crystal & space group & system & theory & remark & E$_f$ [eV atom⁻¹] \\
\hline
CoMn$_2$S$_4$ & No. 12 & - & PBEsol & not the ground state & -0.66 \\
Hf$_3$ZrTi$_4$Pd$_4$ & No. 107 & - & r²SCAN & - & -0.48 \\
Zr2NiZn3 & P63/mmc & - & PET-OMat-S (machine-learned potential) & - & -0.32 \\
CsRbCd$_2$OSe$_2$ & No. 2 & - & r²SCAN & - & -1.19 \\
Ag$_2$Ga$_2$Te$_3$Se & No. 42 & - & PBEsol & - & -0.24 \\
Cu$_3$NiAl$_4$ & No. 123 & - & MACE-MPA-0 (machine-learned potential) & - & -0.30 \\
Ag5Sn & C2/m & - & r²SCAN & - & 0.02 \\
HfPt$_4$S$_4$Se$_6$ & No. 12 & two-dimensional structure, 1L nanosheet & HSE06+D3(BJ) & doubtful: it includes the strain energy of another functional's geometry & -0.56 \\
BaMg2O3 & Immm & - & LDA & doubtful: it includes the strain energy of another functional's geometry & -3.01 \\
Y$_2$Sc$_3$GaN$_6$ & No. 12 & - & HSE06 & - & -1.57 \\
SrLaNSe & No. 29 & - & r²SCAN & - & -1.86 \\
Ti$_4$C$_2$SbP & No. 187 & - & PET-MAD-S 1.6 (machine-learned potential) & - & -1.02 \\
Ru$_2$RhNi$_2$Al$_5$ & No. 99 & - & TM & doubtful: it includes the strain energy of another functional's geometry & -0.74 \\
RuCrO4 & Cmmm & - & mBEEF & doubtful: it includes the strain energy of another functional's geometry & -1.68 \\
NbRhAu & No. 107 & - & r2SCAN+D3(BJ) & - & -0.36 \\
Mg$_4$Ga$_2$N & No. 141 & - & PBEsol & - & -0.40 \\
ordered Mg$_{0.2}$Zn$_{0.8}$O & No. 160 & - & BEEF-vdW & - & -1.74 \\
Zr$_2$Ag$_2$In$_3$Sn & No. 69 & - & HSE06 & - & -0.32 \\
CaAg2GeS4 & I222 & - & BEEF-vdW & doubtful: it includes the strain energy of another functional's geometry & -0.75 \\
ordered In$_{0.5}$Al$_{0.5}$Se & No. 160 & - & r²SCAN & - & -0.71 \\
Ag$_4$Zn & No. 12 & - & AM05 & - & -0.03 \\
ZrTa$_4$Nb$_3$N$_8$ & No. 156 & - & WC & doubtful: it includes the strain energy of another functional's geometry & -1.56 \\
ZrCrB & No. 129 & - & r²SCAN & - & -0.40 \\
ordered Hf$_2$Sb$_{0.75}$As$_{0.25}$ & No. 38 & - & r²SCAN & - & -0.54 \\
Fr$_4$Mg$_2$SeS$_3$ & No. 8 & - & r²SCAN & - & -1.46 \\
CaYIr & F-43m & - & r²SCAN & - & -0.55 \\
NbCoSi & P-62m & - & PBEsol & - & -0.71 \\
Ga₄TeSeS₂ & Cm, monoclinic & - & r2SCAN+D3(BJ) & - & -0.64 \\
ZnCdSn$_2$Sb$_4$ & No. 82 & - & HSE06 & - & -0.10 \\
Hf$_3$Ti$_4$CN$_6$ & No. 160 & - & PBEsol & - & -1.75 \\
Sr$_2$Cu & No. 62 & - & PBEsol & - & -0.04 \\
Y$_2$Cu$_2$O$_2$SeS & No. 74 & - & r2SCAN+rVV10 & doubtful: it includes the strain energy of another functional's geometry & -2.27 \\